DFT results

HSE06 gives FeSi-type OsSi in P2_13, #198 a highest principal lattice thermal conductivity at 300 K from the Peierls–Boltzmann equation with the HSE06 hybrid functional of 21.24 W m-1 K-1.
r²SCAN+rVV10 predicts that Cd5OS4 in Cmc2_1, #36 has a low-frequency dielectric constant of 9.5.
r²SCAN+rVV10 gives the (120) surface of Ag3SbS4 in Pmn21 (remark: perhaps lowered by a distortion) a γ_surf of 0.30 J/m².
HSE06 gives MgZn2BeO4 in I-42m, #121 a theoretical band gap of 3.99 eV.